zirconium mononitride (ZrN) (Fm-3m), sulfur trapped by the nitrogen vacancy, S in 6-fold Zr coordination | r2SCAN+rVV10 on rescaled r2SCAN geometries (remark: not checked against measurements; the lowest interstitial has a host atom off its site, which may take a high barrier to reach; in the undisturbed crystal it would dissolve less, bind to vacancies much more strongly and perhaps move faster; the small cell strains the interstitial, raising its energy) | E_b of interstitial S to the vacancy (no ZPE, E_b > 0 for attraction) 5.97 eV | zero-point-corrected vacancy binding energy E_bind of interstitial S (ZPE from r2SCAN, positive when binding is favorable) 5.97 eV
WC (P-6m2), S trapped at a vacancy of C, S next to 6 W and 8 C | r2SCAN+rVV10 on rescaled r2SCAN geometries (remark: not checked against measurements) | E_b of interstitial S to the vacancy (no ZPE, E_b > 0 for attraction) 7.79 eV | zero-point-corrected vacancy binding energy E_bind of interstitial S (ZPE from r2SCAN, positive when binding is favorable) 7.79 eV